monoclinic ordered Ta2Mo0.5W0.5O6 (C2/m, #12) by r²SCAN+D3(BJ)-ATM (remark: doubtful: it includes the strain energy of another functional's geometry) → energy of mixing from Ta2MoO6 and Ta2WO6 in the P-31m structure -17.82 meV/atom